DFT results

| Formula | Symmetry | Method | Negative of the ratio of the real to the imaginary part of the permittivity at 250 nm | Spectral reflectance at 250 nm [%] | Light transmittance τ<sub>v</sub> of a layer of thickness 10 nm under daylight illumination [%] |
|---|---|---|---|---|---|
| BaSn<sub>2</sub> | #164 | r2SCAN | 0.82 | 60 | 21 |